DFT results

At the r2SCAN level, Y₂ScAl (No. 123) shows a resistivity times mean free path along worst axis of 44.0 ×10⁻¹⁶ Ω m².
At the r2SCAN level, SmRu₄B₄ (No. 142) shows a resistivity times mean free path along worst axis of 28.3 ×10⁻¹⁶ Ω m².
At the r²SCAN+rVV10 level, La₂CuBi₄ (No. 115) shows a resistivity times mean free path along worst axis of 97.6 ×10⁻¹⁶ Ω m².
At the r2SCAN level, Ag4Ga3 (R-3) shows a resistivity times mean free path along worst axis of 17.2 ×10⁻¹⁶ Ω m².
According to r2SCAN, Hf₄NbSn₃ (No. 140) has a resistivity times mean free path along worst axis of 34.9 ×10⁻¹⁶ Ω m².
At the r2SCAN level, CeCoC₂ (No. 9) shows a resistivity times mean free path along worst axis of 64.6 ×10⁻¹⁶ Ω m².
At the r2SCAN level, Hf₂NbB₆ (No. 191) shows a resistivity times mean free path along worst axis of 10.3 ×10⁻¹⁶ Ω m².
According to r2SCAN, Mg₄Pt₂InAl (No. 187) has a resistivity times mean free path along worst axis of 25.8 ×10⁻¹⁶ Ω m².